- Ba2OI2 (Ibam): HSE06 ε_inf 3.63, RI 1.90, refractive index anisotropy (Δn) 0.022, below-gap reflectance 0.097, electronic contribution to the polarizability 19.8 Å³ per formula unit
- Ba6Mg7H26 (Immm), conduction electrons: HSE06 + SOC Seebeck coefficient α for a doping density of 1e+18/cm³ at 900 K -657 uV/K, Seebeck coefficient α for a doping density of 1e+19/cm³ at 900 K -459 uV/K, Seebeck coefficient α for a doping density of 1e+20/cm³ at 900 K -260 uV/K, Seebeck coefficient α for a doping density of 1e+21/cm³ at 900 K -74 uV/K